Computed values

Within r²SCAN, rhombohedral CuGeAsTe (space group R3m) is found to have a Λ at κ<sub>cum</sub>/κ<sub>L</sub> = 0.5 (r2SCAN phonon BTE, 300 K) of 66.0 nm and a 4-phonon to total scattering rate ratio for heat-carrying modes (phonon BTE, r2SCAN, 300 K) of 11.5 %.